First-principles data

Task: estimate the HSE06 result for Mg7HgS2Te6 in Pm.
Answer: theoretical E_g 1.92 eV

Q: What does r2SCAN give for PdTiZr(101) surface in P4/mmm (film thickness 12.2 Å)?
A: The near-Fermi-level density of states (DOS, window half-width ≈ 0.2 eV) is 0.906 states/eV per atom.

Q: What does LDA give for PtSi2(110) surface in Pnnm (film thickness 12.3 Å) (remark: doubtful: it includes the strain energy of another functional's geometry)?
A: The γ_surf is 1.46 J/m².

Task: estimate the r2SCAN+D3(BJ) result for Be3S2Se in C2/m.
Answer: mean atomic volume 16.6 Å³/atom